First-principles data

When an O atom (neighbours Ga at 1.89 Å (which has 4 O), Ga at 1.94 Å (4 O), Zn at 2.03 Å (4 O), Zn at 2.10 Å (5 O)) in low-density amorphous InGaZnO4 (5.24 g/cm³) (defect-free, melt-quenched sample 2) is calculated with r²SCAN ΔSCF (remark: not checked against measurements; a learned potential made the glass), the core-level O 1s binding-energy shift (relative to its element's mean in the defect-free film) is 0.79 eV.
We ran r²SCAN ΔSCF on the P–vacancy complex (P(Si)–v(O)) in quartz (silicon(IV) oxide) (P3221) (charge +1, atom: O with 1 P at 1.56 Å and 1 Si at 1.69 Å, 1.6 Å from the defect) (remark: such values missed their lab check) and found that its core-level O 1s binding-energy shift (relative to the perfect crystal) is 1.96 eV, its initial-state part of the O 1s shift (relative to the perfect crystal) is 2.27 eV and its final-state (screening) part of the O 1s shift (relative to the perfect crystal) is -0.31 eV.